compound & case & theory & result \\
\hline
[SiF$_{3}$(OH)$_{2}$]⁻ anion in water & singlet, trigonal-bipyramidal structure & B3LYP-D4/C-PCM with no outer waters & distance from the most positive H to its bonded O atom 0.968 Å; zero-point energy 97.9 kJ mol⁻¹; coordination number of Si 5 \\
aqueous [AlF(H2O)5]²⁺ & octahedral, singlet & B3LYP-D4/C-PCM with no outer waters & distance from the most positive H to its bonded O atom 0.972 Å; zero-point energy 338.4 kJ mol⁻¹; coordination number of Al 6 \\
aqueous-phase [ScCl$_{2}$(H$_{2}$O)$_{5}$]+ & heptacoordinate PBP geometry, S = 0 & B3LYP-D4/C-PCM with no outer waters & distance from the most positive H to its bonded O atom 0.971 Å; zero-point energy 328.8 kJ mol⁻¹; coordination number of Sc 7 \\
PtCl3(OH)3²⁻ ion in water solution & S = 0 state in an octahedral environment & B3LYP-D4/C-PCM with no outer waters & distance from the most positive H to its bonded O atom 0.971 Å; zero-point energy 114.1 kJ mol⁻¹; coordination number of Pt 6 \\
aqueous [VCl2(H2O)4] & octahedral, quartet & B3LYP-D4/C-PCM with no outer waters & distance from the most positive H to its bonded O atom 0.971 Å; zero-point energy 261.3 kJ mol⁻¹; coordination number of V 6 \\
triply charged cation [Ru(NH$_{3}$)$_{3}$(H$_{2}$O)$_{3}$]³⁺ in water & spin-1/2 octahedral complex & B3LYP-D4/C-PCM with no outer waters & distance from the most positive H to its bonded O atom 0.974 Å; zero-point energy 515.1 kJ mol⁻¹; coordination number of Ru 6 \\
aqueous [WO$_{2}$(C$_{3}$H$_{3}$O$_{4}$)$_{2}$(H$_{2}$O)] complex & distorted octahedral, singlet, ligand bound by 3 carboxyl O, protonated at carboxyl O ×2; ligand, in any protonation state: malonate & B3LYP-D4/C-PCM with no outer waters & distance from the most positive H to its bonded O atom 0.972 Å; zero-point energy 435.8 kJ mol⁻¹; coordination number of W 6 \\
aqueous [TiCl4(H2O)2] & octahedral, singlet & B3LYP-D4/C-PCM with no outer waters & distance from the most positive H to its bonded O atom 0.972 Å; zero-point energy 142.1 kJ mol⁻¹; coordination number of Ti 6 \\